Calculated properties

formula & case & theory & remark & minimum temperature of the ALD window, scanned from 50 to 400 °C [°C] \\
\hline
thermal (plasma-free) ALD of Ru on Ru(10-11), Ru(chd)(CO)3 + O3 chemistry & doses: 10 Pa for 2 s then 100 Pa for 10 s, with 5 s purges, chd: 1,3-cyclohexadiene & a mean-field microkinetic model on r2SCAN+rVV10//rev-vdW-DF2 (worse than guessing on published processes) & this model missed its lab check; the precursor already loosens a ligand as it lands; the model has no sink for the precursor's carbon, so any that stays limits growth; saturation is unsure, as dense layers rebuild the surface & 100 \\
thermal atomic layer deposition of Pt on Pt(111) from PtF6 and HCOOH, with PtF6 dosed first & doses: 10 Pa for 2 s then 100 Pa for 10 s, with 5 s purges & a mean-field microkinetic model on optB88-vdW//rev-vdW-DF2 (worse than guessing on published processes) & this model missed its lab check; near this end, the outcome rests on a by-product's vapour pressure, which is very unsure & 125 \\
thermal ALD of Ni on Ni(111) from Ni(tmeda)Cl2, then chd & doses: 10 Pa for 2 s then 100 Pa for 10 s, with 5 s purges, chd: 1,3-cyclohexadiene, tmeda: tetramethylethylenediamine & a mean-field microkinetic model on rev-vdW-DF2 (worse than guessing on published processes) & this model missed its lab check; the model has no sink for the precursor's carbon, so any that stays limits growth & 175 \\